Computed values

silicon nitride (Si3N4) (space group P63/m, No. 176), structure type β-Si3N4, shear loading on (01-10) parallel to [2-1-10], other σij = 0; r²SCAN; strain energy (at 1.4% shear strain): 0.8 meV/atom; strain energy (at 3.5% shear strain): 4.9 meV/atom; strain energy (at 7% shear strain): 19.5 meV/atom; strain energy (at 10.5% shear strain): 44.1 meV/atom; strain energy (at 14% shear strain): 78.5 meV/atom; strain energy (at 17.5% shear strain): 122.1 meV/atom
amorphous SiO2 on β-Ga2O3(010), O atom (bonded to 4 Ga at 1.82 to 2.18 Å; 2.3 Å into the β-Ga2O3 from the interface) in a stack; r2SCAN ΔSCF on HSE06 geometries (remark: atoms' shifts narrowly missed their lab check; one small model of the interface); core-level O 1s binding-energy shift (relative to the mean line inside the β-Ga2O3): 0.10 eV
the gas-phase ligand exchange Al(CH3)2Cl + SiH3N(CH3)2 → Al(N(CH3)2)(CH3)Cl + SiH3CH3; ωB97M-V//ωB97X-D3(BJ) (remark: not checked against measurements); reaction enthalpy at 298 K: -42.2 kJ/mol; Gibbs energy of reaction at 100 °C and 1 bar: -32.9 kJ/mol; Gibbs energy of reaction at 200 °C and 1 bar: -30.7 kJ/mol; Gibbs energy of reaction at 300 °C and 1 bar: -28.4 kJ/mol; Gibbs energy of reaction at 400 °C and 1 bar: -26.1 kJ/mol
wurtzite aluminum nitride (space group P63mc, No. 186), C–vacancy defect pair (C_N–V_Al), charge -1, spin 1/2, about Cs symmetry, nucleus: Al with 4 N at 1.80 to 1.91 Å, 3.79 Å from the atom with the most spin, mean of 2 alike; HSE06 (remark: this charge is never the stable one); quadrupole coupling eQVzz/h of ²⁷Al: -8.19 MHz; field-gradient asymmetry η: 0.21; net spin on the atom (in its Voronoi cell): -0.001 electrons
t-PbTi0.833Hf0.167O3, 180° domain wall, (100) wall plane, one random 180-site configuration; HSE06 on r2SCAN+rVV10 geometries (remark: not checked against measurements); wall energy: 175 mJ/m²
the Σ3 (441)/(225)[1-10] asymmetric tilt grain boundary in rock-salt MgO; r²SCAN (remark: not checked against measurements); grain boundary energy: 1.773 J/m²; excess volume per area: 0.36 Å
V4Al23 (space group P63/mmc); optB88-vdW//rev-vdW-DF2; energy of formation: -0.18 eV per atom
methylated amorphous SiO2 as a model for SiOCH, with 2.8 Si–CH3 nm⁻² and 1.4 OH nm⁻², reaction C-H* + RuO4 → C-(RuO4·H)*, 1.45 nm² slab cell, gas phase at 10 Pa; transition-state theory on optB88-vdW//r2SCAN+rVV10 (remark: r2SCAN+rVV10 missed its lab check on sticking probabilities; a lower, reacted state exists; one patch of a glass that a learned potential made; the slab may have a lower form); log10 of the net rate per site in s⁻¹, ignoring competing reactions (150 °C): -7.7; log10 of the net rate per site in s⁻¹, ignoring competing reactions (250 °C): -6.3; log10 of the net rate per site in s⁻¹, ignoring competing reactions (350 °C): -5.2; log10 of the net rate per site in s⁻¹, ignoring competing reactions (450 °C): -5.2